Calculations on Ti₅Ge₂Sb [I4/mcm] with r2SCAN yield a mean interband ε2 from 800 to 2500 nm of 28.
Calculations on Sc2SbO [Pmmn] with r2SCAN yield a mean interband ε2 from 800 to 2500 nm of 11.
Calculations on TiCo₂Pd [P4/mmm] with r2SCAN yield a mean interband ε2 from 800 to 2500 nm of 24.
With r2SCAN, we obtain for Ca₂NbPt₃Ge₄ [P4̄m2] a mean interband ε2 from 800 to 2500 nm of 31.
With r2SCAN, we obtain for WMo₂ [P1̄] a mean interband ε2 from 800 to 2500 nm of 20.
Calculations on TiNbC [R-3m] with r2SCAN yield a mean interband ε2 from 800 to 2500 nm of 33.
With r2SCAN, we obtain for Y₅Ir₄In [P4/mmm] a mean interband ε2 from 800 to 2500 nm of 48.
Calculations on LaZrGa₃ [Cmcm] with r2SCAN yield a mean interband ε2 from 800 to 2500 nm of 25.